Computed values

Crystal, Space group, System, Method, Remark, Result
TiPt3S3Se5, Pm, on the lattice of ZrPt3S3Se5, r²SCAN+D3(BJ), -, average nearest-neighbor distance 2.438 Å; mean Ti-site bond distance (CN = 6) 2.536 Å
Li2BaGeSe2S2, "Fmm2, no. 42", same cell size and shape as Li2PbGeSe2S2, DFT-HSE06, -, average nearest-neighbor distance 2.427 Å; mean Ba-site bond distance (CN = 8) 3.212 Å
Ru5Ge, "P2/m, no. 10", "ε = +2% along [010], all other strain components zero", DFT-r2SCAN, -, average nearest-neighbor distance 2.619 Å; d_min(Ge–first shell) 2.698 Å; d_max from Ge to its first coordination shell 2.783 Å
CuSiO3 (copper(II) metasilicate), "Pmma, no. 51", "+1% (001) biaxial strain, out-of-plane dimension fixed", r²SCAN+D3(BJ), not the ground state, average nearest-neighbor distance 1.686 Å; d_min(O–first shell) 1.616 Å; d_max from O to its first coordination shell 1.666 Å
RuPSe, P21/c, on the lattice of RuAsSe, DFT-r2SCAN, -, average nearest-neighbor distance 2.456 Å; mean P-site bond distance (CN = 4) 2.459 Å
TaWS2Se2, "P3m1, no. 156", "+3% (0001) biaxial strain, out-of-plane dimension fixed", r²SCAN+D3(BJ), -, average nearest-neighbor distance 2.502 Å; d_min(Se–first shell) 2.563 Å; d_max from Se to its first coordination shell 2.600 Å
YCuPdIn, "F-43m, no. 216", same cell size and shape as YPtPdIn, DFT-r2SCAN, -, average nearest-neighbor distance 2.924 Å; mean Cu-site bond distance (CN = 8) 2.924 Å
MgSnSe2, P-3m1, on the lattice of MgGeSe2, DFT-PBEsol, -, average nearest-neighbor distance 2.725 Å; mean Sn-site bond distance (CN = 6) 2.907 Å